Calculated properties

Formula, Symmetry, System, Method, Remark, Result
removal of one neutral fluorine atom from ClF4⁺ in vacuum to leave ClF3⁺, -, -, ωB97M-V//ωB97X-D3(BJ), not checked against measurements, dissociation energy at 0 K 1.93 eV
pristine Ag(111), -, "ordered monolayer of the thiol C6H6S (R-SH → RS* + ½ H2, R = phenyl), 3.97 molecules/nm², 2 per cell", rev-vdW-DF2, this kind of calculation missed its lab check; without the metal adatoms that real thiolates bind, "monolayer thickness (top atom of the uncoated surface to top atom of the molecules, excluding H) 5.4 Å"
In2O3 (amorphous), -, "14 non-hydroxyl O atoms (those within 4 Å of the defect) at interstitial H (charge +1; as a hydroxyl; nearest metals In at 2.9 Å, In at 2.9 Å, In at 2.9 Å, In at 3.1 Å and In at 3.1 Å)", r2SCAN, "not checked against measurements; a learned potential made the glass; without the cell's charged background, about 0.2 eV higher per unit of positive charge", site-averaged initial-state O 1s CLBE shift relative to the same sites without the defect 0.05 eV
amorphous InGaZnO4 quenched at 3 K/ps, -, "O atom (bonded to 1 In and 3 Zn; 2.98 Å from the defect) at an O vacancy (charge +2; the missing O was bonded to 1 In, 1 Ga and 1 Zn; nearest metals Zn at 2.3 Å, Zn at 2.8 Å, Ga at 3.0 Å, Ga at 3.0 Å and In at 3.2 Å)", r2SCAN, "not checked against measurements; a learned potential made the glass; without the cell's charged background, about 0.2 eV higher per unit of positive charge; with the core hole its sign may differ", "initial-state contribution to the O 1s binding energy shift from the average over O atoms in the defect-free film 0.48 eV; initial-state contribution to the O 1s binding energy shift, referenced to the same atom with no defect present 0.25 eV"
"alpha-cristobalite SiO2 (101) surface, single silanol coverage 4.9 /nm²", -, "reaction O-H* + WF6 → O-WF5* + HF (first ligand exchange), in-plane supercell area 1.63 nm²", rev-vdW-DF2//r2SCAN+rVV10, not checked against measurements, "E_ads before reaction (negative = bound) -0.25 eV; energy change on going from the separated reactants to the separated products -0.06 eV; reaction energy ΔE, separated reactants → separated products, at the most favorable site found -0.13 eV; energy of the adsorbed products relative to the separated reactants, before desorption -0.15 eV; E_des (product) 0.09 eV"
CH3NCH2 adsorbed on Mo(110), -, -, detailed balance with unit sticking on r2SCAN+rVV10//rev-vdW-DF2, the same calculation in rev-vdW-DF2 missed its lab check on binding energies, log10 of the thermal desorption rate constant k_des in s⁻¹ at 200 °C -13.1; log10 of the thermal desorption rate constant k_des in s⁻¹ at 300 °C -7.7; log10 of the thermal desorption rate constant k_des in s⁻¹ at 400 °C -4.0
α-aluminum(III) oxide, -, Zn at an interstitial site, G₀W₀@r2SCAN + r2SCAN relaxation energies, a lower state may be missing; the host's gap may be too narrow; not converged with the cell's size; not checked against measurements, (+2/0) defect level above the top of the valence band 7.56 eV; (0/-2) defect level above the top of the valence band 8.53 eV
"Hf0.5Zr0.5O2:(Sc,F) in the polar Pca2₁ phase, 6.25% cation-site Sc and 3.12% anion-site F", -, "stress-free boundary conditions, one quasirandom Hf15Zr15Sc2O62F2 simulation cell, whole-cell polarization switching that swaps polar and spacer layers", r2SCAN+rVV10, another path to the same state is lower, volume per cation at the transition state 35.63 Å3; theoretical band gap Eg (at the transition state) 5.1 eV
o-hafnium(IV) oxide, "Pca21, #29", Pd at an interstitial site, r2SCAN, -, "shortest Pd–O separation, defect charge +4 1.95 Å; shortest Pd–O separation, defect charge +2 1.95 Å; shortest Pd–O separation, defect charge +1 2.04 Å; shortest Pd–O separation, defect charge 0 2.16 Å; shortest Pd–O separation, defect charge -2 2.31 Å; shortest Pd–O separation, defect charge -3 2.33 Å"
gaseous InMe3(NH2Me), -, -, PBE0-D3(BJ), -, In-L bond length (L bound through C) 2.180 Å; In-L bond length (L bound through N) 2.411 Å; q_IAO of the central In 0.92 e; Bader charge of the central In atom 1.28 e
gas-phase reaction Ag(OMe) → Ag + OMe, -, -, a collision-limit estimate on ωB97M(2)//PBE0-D3(BJ), not checked against measurements, log10 of an upper bound on the high-pressure rate constant in s⁻¹ at 200 °C -3.4; log10 of an upper bound on the high-pressure rate constant in s⁻¹ at 300 °C -0.1; log10 of an upper bound on the high-pressure rate constant in s⁻¹ at 400 °C 2.2
bare Ru(0001) surface, -, "reaction [C6H15O3Si]* + HfCl4 → Cl* + [C6H15O3Si]HfCl3* at a full inhibitor layer of trimethoxy(propyl)silane (bound by Si(nPr)(OMe)3 → SiC6H15O3* + ½ H2; 1.9 per nm²), in-plane cell area 1.57 nm²", rev-vdW-DF2//r2SCAN+rVV10, not checked against measurements; other bonds change too, "reaction energy to the adsorbed products, relative to the separated reactants -0.81 eV"
4H-carborundum, -, "Gd incorporated on the Si sublattice, 4H, Si(k) site, q = -1, defect concentration 1×10²⁰ cm⁻³, free-carrier scattering neglected, directionally averaged", PBEsol (partly with r2SCAN force constants) + T-matrix and Boltzmann transport, "the same calculation in r2SCAN missed its lab check on dopants that give free carriers; the defect's scattering is probably a little low; from a small supercell, whose images affect the defect strongly", lattice thermal conductivity reduction at 300 K 71 %; additional thermal resistivity at 300 K 5.6 m K/kW
β-gallium sesquioxide, -, "Fe incorporated on the Ga sublattice, on Ga bonded to 6 O at 2.00 Å on average, magnetization 5 μB per cell at charge 0 and 4 μB per cell at charge -1", HISS + one-dimensional multiphonon theory with HSE06 coupling, "this level is far from its measurements; such values missed their lab check badly, and real capture can be far faster", "electron capture cross-section σn at 300 K via direct multiphonon emission, defect charge q = 0 before capture 4.4e-16 cm²"
"bare Si(100), with buckled dimers (p(2×2))", -, "Br atom (in Br3Si; bonded to Si; one of 3 alike) of reacted SiBr4 (split into Br3Si (on Si) and Br (on Si)), coverage 0.85 per nm²", PBEsol ΔSCF on r2SCAN+rVV10 geometries, not checked against measurements; other products may be lower, Br 3d5/2 binding energy shift relative to Br bonded to Si in gas-phase SiBr4 -1.73 eV
zinc-blende boron monoarsenide, -, "H at an interstitial site, charge -1, atom: As with 3 B at 2.06 Å, 4.0 Å from the defect", r2SCAN ΔSCF, such values missed their lab check, ΔBE(As 3d) vs. defect-free bulk -1.65 eV; As 3d initial-state CLS vs. defect-free bulk -1.58 eV; ΔEB(As 3d) due to final-state effects (vs. the pristine host) -0.07 eV
tetragonal perovskite barium metatitanate, -, Cr incorporated on the Ba sublattice, r2SCAN with HSE06 band edges, the perfect host is probably unstable at 0 K; this method missed its lab check on levels, "ZPL position for electron capture by a center of charge +2 2.02 eV; relaxation energy E_rel (electron capture, initial charge +2) 1.09 eV; average vibrational quantum for electron capture by a centre of charge +2 74 meV; Huang–Rhys factor (lower bound) for electron capture in the +2 charge state 14.7; configuration-coordinate crossing-point barrier for electron capture by the +2 charge state 0.20 eV; 300 K emission peak width (FWHM) for capture of a CBM electron by the +2 charge state 0.71 eV"
Hf0.5Zr0.5O2 with the monoclinic P21/c structure and dual cation substitution by La (12.5%) and Ta (12.5%), -, "fully relaxed, single Hf12Zr12La4Ta4O64 SQS", PBEsol, not checked against measurements, "pseudocubic lattice parameter, shortest axis 5.163 Å; middle pseudocubic lattice parameter 5.263 Å; long-axis lattice parameter of the pseudocubic cell 5.311 Å"
O2 adsorbate on a clean RuO2(110) substrate, -, "molecular adsorption, coverage 0.85 nm⁻²", r2SCAN+rVV10, the slab's magnetism is unchecked; the slab's magnetism is probably much exaggerated, closest bonding distance of adsorbate O to surface Ru 2.07 Å; largest Δd(O-O) on adsorption 0.103 Å
"hydroxylated monoclinic ZrO2(-111), with 4.5 bridging OH per nm²", -, "reaction OH* + BuPO3H2 → O2P(OH)Bu* + H2O (BuPO3H2 = butylphosphonic acid), 1.33 nm² cell, gas at 10 Pa", transition-state theory on HSE06-D3(BJ)//r2SCAN+rVV10, r2SCAN+rVV10 missed its lab check on sticking probabilities; an upper limit; includes a rearrangement of the surface; no saddle was found; with estimated vibrations, "log10 of the net turnover frequency in s⁻¹ at 150 °C, neglecting competing reactions 4.3; log10 of the net turnover frequency in s⁻¹ at 250 °C, neglecting competing reactions 4.3; log10 of the net turnover frequency in s⁻¹ at 350 °C, neglecting competing reactions 4.3; log10 of the net turnover frequency in s⁻¹ at 450 °C, neglecting competing reactions 4.2"
amorphous HfO2 capacitor with TaN(001) electrodes, -, model's 4 Ta atoms bonded to five N in the electrode in a stack, PBEsol on r2SCAN geometries, atoms' shifts narrowly missed their lab check; one small model of the interface, "average Ta 4f core-level shift in the initial-state approximation, relative to the mean binding energy inside the electrode -0.44 eV; minimum Ta 4f initial-state CLS with respect to the average line position in the electrode interior -0.52 eV; maximum Ta 4f initial-state CLS with respect to the average line position in the electrode interior -0.34 eV"
bare NiO(100) with adsorbed AlMe2Cl, -, "molecular adsorption, coverage 0.73 nm⁻²", HSE06-D3//r2SCAN+rVV10, not checked against measurements; no Hubbard U, adsorption energy referenced to half a gas-phase [AlMe2Cl]2 molecule -1.88 eV
the reaction cyclo[CCHCHCHCH]* → cyclo[CCCHCHCH]* + H* on Si-terminated ZrSi2(021) (axes c < a < b), -, -, optB88-vdW//rev-vdW-DF2, the same calculation in rev-vdW-DF2 missed its lab check, transition-state energy relative to the adsorbed reactant 0.92 eV
the gas-phase dissociative electron attachment e⁻ + NbO(OH)3 → Nb(OH)3 + O⁻, -, -, r2SCAN-D4//ωB97X-D3(BJ), not checked against measurements; a ground state's spin is unsure, thermochemical threshold Eth(0 K) 6.77 eV
second transition state in the aqueous cleavage of the Si-N bond of Si(OPO(OH)2)(OH)2-NHSiH3 (a cluster model of nitride in phosphoric acid) by acid hydrolysis with H3O⁺, -, "3 further explicit waters, etchant at 1 mol/L, associative path; at this point: H transfer", ωB97M-V/SMD//B3LYP-D4, -, bond order (Wiberg) of the Si–N linkage to the departing fragment 0.43; intrinsic atomic orbital partial charge on the central silicon atom 1.87 e; IAO partial charge of the leaving nitrogen atom -0.93 e
gas-phase ion-pair formation e⁻ + SiMe2(NHMe) → SiMe2⁻ + NHMe⁺ (rearranged) + e⁻, -, -, r2SCAN-D4//ωB97X-D3(BJ), not checked against measurements, thermochemical threshold Eth(0 K) 8.79 eV
monoclinic (P21/c) HfO2 with Mg on 3.12% of the cation sites and compensating vacancies on 1.56% of the O sites, -, "clamped to the polar phase's (111) plane at +2% biaxial strain, in its own lowest orientation, one quasi-random Hf31MgO63 cell", PBEsol, not checked against measurements, film energy relative to the polar orthorhombic phase (Pca2_1) film -20.0 meV per formula unit
amorphous Ga-Zn oxide (Ga:Zn = 1:5), -, "O atom (neighbours Ga at 1.85 Å (which has 4 O), Zn at 1.90 Å (4 O), Zn at 1.92 Å (3 O); 2.45 Å from the defect) at interstitial H (charge 0; as H on metal; nearest metals Zn at 1.6 Å, Zn at 1.7 Å, Zn at 2.6 Å, Zn at 2.7 Å and Ga at 3.3 Å)", LAK on r2SCAN geometries, a learned potential made the glass; the structure isn't a minimum in HSE06; this form is never the stable one in HSE06, s-orbital spin population in the atom's PAW sphere 0.002 electrons; p-orbital spin population in the atom's PAW sphere 0.068 electrons
gaseous BiMe2, -, -, ωB97M-V//PBE0-D3(BJ), -, ground-state spin multiplicity 2
CH3O on NiAl(110) with mixed Al/Ni termination, -, slab cell with a surface area of 0.94 nm², rev-vdW-DF2, not checked against measurements; the surface itself rearranges; at best metastable in rev-vdW-DF2, "coverage-dependent average formation energy per adsorbate, θ = 11.7 nm⁻², relative to CH4, H2O and H2 in the gas phase 0.65 eV"
"amorphous Si3N4 film surface with NH2 and NH site densities of 4.3 and 4.3 nm⁻², respectively", -, "reaction N-H* + Hf(OiPr)4 → N-Hf(OiPr)3* + iPrOH (Hf(OiPr)4 = tetraisopropoxohafnium) at a full inhibitor layer of acetic acid (bound by AcOH + NH2* → C2H3O2* + NH3; 4.3 per nm²), less one molecule per cell,, 1.16 nm² supercell, gas pressure 10 Pa", transition-state theory on HSE06-D3(BJ)//r2SCAN+rVV10, not checked against measurements; its edge-sharing tetrahedra may be unusually reactive; one patch of a glass that a learned potential made; the slab has a lower form; with estimated vibrations, log10(k_rev/s⁻¹) at 250 °C 9.5; log10 of the reaction probability per surface collision at 250 °C -9.7
gaseous CpH, -, -, ωB97X-D3(BJ), -, dipole moment 0.49 D